Calculated properties

When the solute Ga on the (111) surface of Cu (Fm-3m) (unreconstructed, with the A step (close-packed, with a square microfacet), on the vicinal (557) surface with terraces 12.4 Å wide, one Ga per 7.6 Å of step, with Ga in place of a step-edge Cu atom) is calculated with DFT-PBEsol, the height above the unrelaxed step edge is -0.02 Å, the offset from the unrelaxed step edge towards the lower terrace is -0.08 Å and the shortest Ga-Cu distance is 2.51 Å.